- In2GaAlSe4 (I-4): r²SCAN (remark: doubtful) electron effective mass 0.36 mₑ
- NiIr₂Se₄ (#12), -1.6% uniaxial strain along [001]: GGA-PBEsol cell volume per atom 17.6 Å³/atom
- Sc₂In₃YSb₆ (#156): r²SCAN calculated density 6.228 g/cc, average nearest-neighbour interatomic distance 3.013 Å, cell length a 4.270 Å, cell length c 21.18 Å, average distance from the Sb site to its 6 nearest neighbors 3.032 Å
- In4BNP4 (R3m), -1.2% uniaxial strain along [0001]: GGA-PBEsol strain-induced change in total energy 1.478 meV/atom, uniaxial stress (tension positive) -1.881 GPa